First-principles data

- Mo-doped Rh(110) (one substitutional dopant, site 4.0 Å below the surface): rev-vdW-DF2 perpendicular height of molybdenum measured from the outermost atoms of the clean surface -3.93 Å, off-center displacement of Mo 0.02 Å, nearest Mo–Rh separation 2.65 Å, Mo Bader charge 0.99 e, max. host atom displacement 0.07 Å
- amorphous In-Ga-Zn-O (In:Ga:Zn = 2:3:1), O vacancy holding one H (charge 0; as H on metal; the missing O was bonded to 1 In and 2 Ga; nearest metals Ga at 1.8 Å, Ga at 1.9 Å, In at 2.2 Å, Ga at 3.5 Å and Ga at 3.8 Å): HSE06 on r²SCAN geometries (remark: not checked against measurements; a learned potential made the glass; this form is never the stable one in HSE06) second-moment width √M_2 of the full In, Ga and H ESR hyperfine envelope 65.4 mT, standard deviation of the complete electron paramagnetic resonance line shape from hyperfine coupling to all indium, gallium and hydrogen nuclei but the single largest contributor 28.2 mT, spin PR (fraction of the ~170-atom supercell) 0.043
- amorphous In-Ga-Zn-O (In:Ga:Zn = 4:2:3), O atom (bonded to 2 Ga and 1 Zn; 1.50 Å from the defect) at interstitial H (charge +1; as a hydroxyl; nearest metals Zn at 2.5 Å, Zn at 2.5 Å, In at 2.5 Å, Ga at 2.8 Å and Ga at 2.8 Å): LAK on r²SCAN geometries (remark: such values missed their lab check; a learned potential made the glass) C_Q (e²qQ/h) of ¹⁷O 3.69 MHz
- water attack on cluster-modeled AlN (Al(OH)2(H2O)-NHAl(OH)2(H2O)) with Al-N bond rupture in aqueous solution, extra explicit H2O: 3, medium: pure water, reaction: hydrolysis: ωB97M-V/SMD//B3LYP-D4 (remark: this method missed its lab check; includes the metal's uptake of water; the metal may hold too few waters; forms with a further bridge, which can be much lower, were left out) Gibbs energy change ΔG for forming the prereaction complex from the separated reactants at 25 °C -13.1 kJ mol⁻¹, transition-state Gibbs energy with respect to the separated reactants (Al–N scission, 25 °C) 48.3 kJ mol⁻¹, free energy of the product complex with respect to the isolated reactants at 25 °C -48.1 kJ mol⁻¹
- F-transfer step from adsorbed SiF3CH3 to the Ru(0001) surface, SiF3CH3* → SiF2CH3* + F*: rev-vdW-DF2 (remark: not checked against measurements) reaction energy with each species adsorbed separately 0.25 eV
- V_OH defect (one H inside an O vacancy) in amorphous Ga2O3, 24 sampled electron trap sites, E_F at the CBM: HISS (remark: a learned potential made the glass; not checked against measurements) fraction of sites where charge state -1 has the lowest formation energy 79 %, fraction of sites where charge state +1 has the lowest formation energy 21 %
- gas-phase dissociative electron attachment e⁻ + IrCp(CO)(PMe3) → IrCp(PMe3)⁻ + CO: r²SCAN-D4//ωB97X-D3(BJ) (remark: not checked against measurements) reaction threshold energy from thermochemistry at 0 K 2.64 eV
- amorphous SiO2 with 4.1 OH per nm², carrying the product of O-H* + MoCp2H2 → O-MoH(C5H5)2* + H2, H2 adsorbed, slab cell with a surface area of 1.45 nm²: HSE06-D3(BJ)//r²SCAN+rVV10 (remark: not checked against measurements; one patch of a glass that a learned potential made; the precursor's own reaction is doubtful; the slab has a lower form) molecular adsorption energy, E(surface + molecule) − E(surface) − E(molecule) -0.17 eV
- 1L α-In2Se3, at +2% biaxial strain, uniform polarization reversal at fixed lattice, starting with the fourfold metal below and sixfold above, s is the path length over all atoms: r²SCAN+rVV10 (remark: not checked against measurements) height of the middle anion above the metals' mean at s = 2.01 Å 0.13 Å, height of the middle anion above the metals' mean at s = 2.3 Å 0.06 Å, height of the middle anion above the metals' mean at s = 2.55 Å 0.00 Å
- amorphous In-Ga-Zn-O (In:Ga:Zn = 1:3:2), O atom (bonded to 1 In, 2 Ga and 1 Zn at 1.87 to 2.46 Å), defect-free quenched configuration #7: LAK on r²SCAN geometries (remark: such values missed their lab check; a learned potential made the glass) C_Q (e²qQ/h) of ¹⁷O -2.08 MHz
- MgO (Fm-3m), P on Mg's site, charge +1: r2SCAN interatomic separation r(P-O) for the 3 O atoms closest to P 1.73 Å, stretching force constant between phosphorus and each of its 3 nearest oxygen atoms 7.6 eV/Å², phosphorus–oxygen separation for the 4th to 6th closest neighbouring oxygen atoms 2.49 Å, k_stretch(P–O) for the 4th–6th nearest O 0.1 eV/Å²
- amorphous In-Ga-Zn-O (In:Ga:Zn = 2:2:1), O atom (bonded to 2 In and 1 Ga; 2.63 Å from the defect) at interstitial H (charge -1; as H on metal; nearest metals Zn at 1.6 Å, In at 1.9 Å, In at 3.0 Å, Zn at 3.3 Å and Zn at 3.3 Å): r2SCAN (remark: not checked against measurements; a learned potential made the glass; usually not the lowest form at this charge; includes a lasting rearrangement of the glass; without the cell's charged background, about 0.2 eV higher per unit of positive charge; with the core hole its sign may differ) O 1s binding energy shift without final-state effects, relative to the O average in the defect-free film -0.54 eV, O 1s binding energy shift without final-state effects, relative to the same atom in the absence of the defect 0.29 eV